DFT results

| compound | space group | case | functional | result |
|---|---|---|---|---|
| RhC$_6$N$_6$H$_3$ | P$\bar{3}$1m | with the lattice vectors of CoC$_6$N$_6$H$_3$ | DFT (PBEsol) | computed minimum direct band gap 5.657 eV |
| CsTaBr$_6$ (cesium hexabromotantalate(V)) | R$\bar{3}$ | - | WC | frequency of the lowest Γ-point optical mode (negative values denote imaginary frequencies) 27.75 cm^-1 |